Calculated properties

| Crystal | Space group | Method | Result |
|---|---|---|---|
| Cr$_5$Si$_3$B | P6$_3$/mcm | r²SCAN | average net Bader charge per Cr atom 0.58 e; average net Bader charge per Si atom -0.68 e; average net Bader charge per B atom -0.88 e |
| RbGdMgSe3 | Cmcm | r²SCAN+rVV10 | mean Bader atomic volume of rubidium 29.1 Å^3; mean Bader atomic volume of gadolinium 17.6 Å^3; mean Bader atomic volume of magnesium 6.3 Å^3; mean Bader atomic volume of selenium 41.8 Å^3 |
| Ca$_2$Mn$_2$Zn$_{15}$ | R$\bar{3}$m | r²SCAN | average net Bader charge per Ca atom 1.36 e; average net Bader charge per Mn atom 0.34 e; average net Bader charge per Zn atom -0.23 e |
| LaAg$_2$ | Imma | r²SCAN | real part ε$_1$ of the complex permittivity for 633 nm light -8.2; imaginary part of the dielectric constant at a wavelength of 633 nm 9.4 |
| NaTlNiCl6 | P-31c | r²SCAN+U+rVV10 | first-neighbor distance r(Ni–Cl) 2.41 angstrom; first-neighbor distance r(Tl–Cl) 2.60 angstrom; first-neighbor distance r(Na–Cl) 2.79 angstrom |
| Na2NbOF5 | Cm | r²SCAN | cell volume per atom 13.4 Å³/atom |
| NaTlTeCl$_6$ | P$\bar{3}$1c | r²SCAN+rVV10 | formation energy from the elements -1.18 eV per atom |
| Ni$_{14}$RuGe | Amm2 | r²SCAN | saturation magnetisation μ_0M_s 0.68 T; DOS spin polarization at E$_F$ -65 % |
| CrNi$_2$Pt$_9$ | P4/mmm | r²SCAN | largest sphere-integrated spin magnetic moment 3.15 μ_B |
| BaSb$_2$Se$_4$ | P2$_1$/c | r²SCAN+rVV10 | number of 5p electrons per barium atom in filled states 6.0; DOS-weighted average of E − E$_{VBM}$ over occupied Ba 5p states -12.79 eV; number of 5s electrons per antimony atom in filled states 1.9; DOS-weighted average of E − E$_{VBM}$ over occupied Sb 5s states -8.39 eV; number of 5p electrons per antimony atom in filled states 2.5; number of 4p electrons per selenium atom in filled states 4.7 |
| Ba$_2$Ca$_2$SbAsO | I4mm | r²SCAN+rVV10 | number of 5p electrons per barium atom in filled states 6.0; DOS-weighted average of E − E$_{VBM}$ over occupied Ba 5p states -13.26 eV; number of 5s electrons per antimony atom in filled states 1.8; DOS-weighted average of E − E$_{VBM}$ over occupied Sb 5s states -8.08 eV; number of 5p electrons per antimony atom in filled states 4.9; DOS-weighted average of E − E$_{VBM}$ over occupied Sb 5p states -1.21 eV |
| Er3Co2Ge4 | C2/m | r²SCAN | electric field gradient V$_{zz}$ at Co 4.72 ×10²¹ V/m²; EFG asymmetry parameter η at the Co site 0.94; abs(C$_Q$) for Co 47.9 MHz; highest-frequency Co NQR line 9.30 MHz |